Calculated properties

Formula	Symmetry	Case	Method	Remark	γ_surf [J/m2]
Fe6Co	No. 139	(101) slab, 8.3-Å-thick slab	r2SCAN	-	2.64
CdAlSbS	R3m	(11-20) surface, 10.6 Å film	HISS	doubtful: it includes the strain energy of another functional's geometry	0.50
La3GaO	No. 123	(110) slab, 10.7-Å-thick slab	LDA	doubtful: it includes the strain energy of another functional's geometry	0.87
In2GeS	I-42d	(110) surface, 6.3 Å film	HSE06	-	0.48
InRhO3	No. 62	(001) slab, 5.3-Å-thick slab	PBEsol	-	1.54
La2Rh2Zn	No. 15	(001) slab, 11.5-Å-thick slab	optB88-vdW	doubtful: it includes the strain energy of another functional's geometry	1.55
Mg3Pt7	No. 12	(100) slab, 13.9-Å-thick slab	HSE06	doubtful: it includes the strain energy of another functional's geometry	1.52
YNi2Cu4	No. 139	(101) slab, 7.6-Å-thick slab	r2SCAN	-	1.86